## Sr2GdO4 (100) (Pbam), film thickness 15.3 Å
PBEsol results
magnetic moment: 0.86 μB per atom

## Cs2LiFeCl6, film with its surfaces parallel to the (110) planes, approximately 14 Å thick
r2SCAN results
remark: not the ground state
magnetic moment: 0.50 μB per atom